Simulation summary

Task: estimate the the learned potential PET-MAD (on structures that it relaxed and DFT didn't) result for TaTiC₂ (R3̄m) (ion: C, by: vacancy).
Answer: Em for C vacancy migration (ML potential) 3.71 eV and C vacancy migration barrier for 3D diffusion (machine-learning potential) 3.79 eV